r2SCAN+rVV10 gives C<sub>12</sub>H<sub>15</sub>BrN<sub>2</sub>O<sub>2</sub> (P2<sub>1</sub>/m) an elastic modulus c<sub>44</sub> of 1.3 GPa, an elastic modulus c<sub>55</sub> of 10.4 GPa, an elastic modulus c<sub>66</sub> of 4.3 GPa, an elastic modulus c<sub>15</sub> of 2.2 GPa, an elastic modulus c<sub>25</sub> of -1.7 GPa and an elastic modulus c<sub>35</sub> of -1.8 GPa. r2SCAN+rVV10 predicts that Cl<sub>6</sub>GaNa<sub>2</sub>Y (R3) has a Bader volume averaged over Na sites of 9.2 Å3, a Bader volume averaged over Y sites of 14.1 Å3, a Bader volume averaged over Ga sites of 24.0 Å3 and a Bader volume averaged over Cl sites of 34.6 Å3. r2SCAN+rVV10 gives CrCuFr<sub>2</sub>S<sub>4</sub> (Fddd) an electronic density of states N(E<sub>F</sub>) with SO coupling of 0.49 per eV per atom. r2SCAN shifted to the HSE06 gap gives ordered CaSn<sub>0.75</sub>Ge<sub>0.25</sub>N<sub>2</sub> (R-3m) a calculated blueshift of the absorption onset from the bandgap of 0.14 eV, a photon energy hν at the 10 per micron onset of direct absorption of 4.10 eV, an optical absorption coefficient for vertical transitions at a wavelength of 589 nm of 0.00 per μm and an ideal solar conversion efficiency of a 0.5 micron thick PV cell without phonon-assisted absorption of 8.3 %. r2SCAN gives As<sub>5</sub>Ca<sub>4</sub>Pd<sub>5</sub> (Cmcm) a Bader volume averaged over Ca sites of 13.8 Å3, a Bader volume averaged over Pd sites of 22.2 Å3 and a Bader volume averaged over As sites of 23.8 Å3. r2SCAN predicts that O<sub>4</sub>RhSb (Cmmm) has a DOS at the Fermi level of 0.057 per eV per atom. r2SCAN shifted to the HSE06 gap predicts that CuEr2B4O10 (P21/c, No. 14) (remark: 4f levels left out) has a photon energy hν at the 1 per micron onset of direct absorption of 3.96 eV, a calculated blueshift of the absorption onset from the bandgap of 0.12 eV, a photon energy hν at the 10 per micron onset of direct absorption of 5.03 eV, an optical absorption coefficient for vertical transitions at a wavelength of 589 nm of 0.00 per μm and an ideal solar conversion efficiency of a 0.5 micron thick PV cell without phonon-assisted absorption of 0.0 %. r2SCAN predicts that Hf<sub>2</sub>MnNi<sub>3</sub> (P6<sub>3</sub>/mmc) has an average Hf Bader charge of 1.37 e, an average Mn Bader charge of -0.03 e and an average Ni Bader charge of -0.90 e. r2SCAN gives InIr<sub>4</sub>La<sub>2</sub>Sn<sub>3</sub> (P-4m2) a lightness (L*) of 76, a CIE a* of 0.00, a CIE 1976 b* coordinate of 1 and a CIELAB chroma C* of 1. r2SCAN predicts that CaSnSr (F-43m) has a nearest-neighbour Ca–Sn distance of 3.37 angstrom and a nearest-neighbour Sr–Sn distance of 3.37 angstrom. r2SCAN gives Ru2Rh (C2/m) a bandwidth of hyperbolic dispersion of 0.00 eV and an average interband ε₂ between 800 and 2500 nm of 74. r2SCAN+rVV10 gives C<sub>8</sub>H<sub>18</sub>O<sub>4</sub>S<sub>4</sub> (C2/c) a m<sub>h</sub>* along b of 7.7 m_e.